DFT results

CsInMo2O8 (space group P-3m1) by DFT (PBEsol) (remark: doubtful) → hole effective mass (harmonic mean over directions) 3.353 m0
TaTiN2 (space group P-6) by TPSS → DOS near EF (about ±0.4 eV) 0.347 states/eV per atom
ZnHgH3F (space group Amm2) by hybrid DFT (HSE06) → calculated VBM–CBM gap 2.46 eV
Co3RuSiGe (space group Pm) by revPBE → magnetic moment 0.18 μB/atom
Sn2Pb3Si3 (space group R3m) by DFT (PBEsol) → formation energy per atom 0.26 eV atom⁻¹
Au3Li (space group Pm-3m) by DFT (r2SCAN) → ν (Hill average) 0.391, speed of sound (longitudinal, polycrystalline) 3.181 km/s, transverse sound velocity vt of the polycrystalline aggregate 1.344 km/s, Debye temperature (elastic) 177.4 K
SnSSe (space group P63mc), -0.8% biaxial strain in the (0001) plane by PBE+D3(BJ) (remark: doubtful) → εs 17.7
TiSiO4 (space group F-43m) by DFT (PBE) → relative permittivity εr (electronic contribution, averaged over directions) 2.582, zero-frequency electronic refractive index (directional average) 1.607, birefringence (ne − no) 0.000
CuAu-type InGaAs2 by DFT (r2SCAN) → lowest zone-center optical phonon frequency (negative if imaginary) 62.17 1/cm
Cd3ZnTe2Se2 (space group Cmm2), +0.5% biaxial strain in the (010) plane by DFT (PBE) → lattice constant a 8.930 angstrom, cell parameter along the b axis 8.907 angstrom, c-axis length 6.316 angstrom, volumetric mass density 5.393 g/cm3, average nearest-neighbor distance 2.642 angstrom, minimum first-shell distance around Se 2.539 angstrom
CuGaSiO4 (space group Cc), -1% equibiaxial strain in (001) by hybrid DFT (HSE06) → calculated lowest direct bandgap 2.222 eV
Fe3CoPdNi (space group P4mm) by DFT (PBEsol) → magnetic moment 1.80 μB/atom